[r²SCAN+U, with HSE06's ε∞] Mo2LiO4 (#74): static permittivity = 15.3
[r2SCAN] AlInZnTe4 (#82): density = 5.18 g/cm³, energy above competing phases = -1 meV/atom, cohesive energy = 2.91 eV/atom
[r²SCAN+rVV10] In2TeS2 (#9): shear modulus = 12 GPa, Young's modulus = 32 GPa
[r²SCAN+D4] TiW5 (Cmmm): density = 17.01 g/cm³, energy above competing phases = 34 meV/atom, states at Fermi level = 0.50 per eV per atom
[r²SCAN, for the best-conducting or the mean polarisation] Cr5B3 (#140) (remark: above a zero of ε1 at 2.01 eV that is too damped to count): energy of the lowest plasmon for the best-conducting or the mean polarisation = 13.15 eV
[r²SCAN+rVV10] cesium tellurate (Cs2TeO4) (#62), (010)-oriented surface: surface energy = 0.31 J/m2
[r²SCAN, from the optical spectrum] InHf3O (#63): plasma energy of the free electrons = 3.02 eV
[r2SCAN] Mo9Se11 (#176): energy of formation = -0.57 eV/atom
[r2SCAN] Ti7NbN8 (Fm-3m): density = 5.81 g/cm³, energy above competing phases = 27 meV/atom, cohesive energy = 6.69 eV/atom, states at Fermi level = 0.40 per eV per atom
[r2SCAN] GdCa4Se5 (#87): energy of formation = -2.24 eV/atom
[r2SCAN] magnesium hexafluorosilicate (MgSiF6) (#148): net moment = 0.00 μB/atom
[r2SCAN] AlGa2AsSe3 (#8): lattice thermal conductivity along a at 300 K by the Boltzmann equation in r2SCAN = 7.97 W/(m K), lattice thermal conductivity along b at 300 K by the Boltzmann equation in r2SCAN = 15.04 W/(m K), lattice thermal conductivity along c at 300 K by the Boltzmann equation in r2SCAN = 6.87 W/(m K), free path beyond which half of the heat is carried at 300 K by the Boltzmann equation in r2SCAN = 80.8 nm, mean lattice thermal conductivity with one isotope of each element at 300 K by the Boltzmann equation in r2SCAN = 10.29 W/(m K), share of the heat-carrying phonons' scattering that is by four-phonon collisions at 300 K by the Boltzmann equation in r2SCAN = 13.8 %